Calculated properties

Task: estimate the r2SCAN molecular dynamics result for one impact of a neutral 25 eV Ar atom on bare MgO(100) (incident along the normal, on a line that passes 1.09 Å from O at the top and 1.11 Å from Mg at the top, slab at 0 K) (remark: not checked against measurements; one trajectory, not a mean).
Answer: exit angle of the reflected Ar (from the normal) 9 degrees and scattering angle of the reflected Ar (from its incident direction) 171 degrees